DFT results

amorphous SiO2 slab bearing 4.1 OH per square nanometer of surface, band of the antisymmetric Si-C stretch of CH3 bonded to Si (mixed with the rock of CH3 bonded to Si; skeletal bend at Si bonded to two C, N and O; one mode per cell) at the reacting site after the step O-H* + SiMe3(NC4H8) → O-SiMe2(NC4H8)* + CH4, 1.5 nm² supercell | r2SCAN+rVV10 (remark: not checked against measurements; one small patch, and a learned potential made the glass; the product may have lower forms) | IR band intensity per simulation cell (electric field along the surface normal) 2.9 km/mol